* Y2CoFeCSi2 (space group Cm): DFT-r2SCAN average first-shell bond length around the Fe site 1.752 Å
* Mg2Fe10As3P (space group No. 5): DFT-PBEsol average first-shell bond length around the Fe site 2.492 Å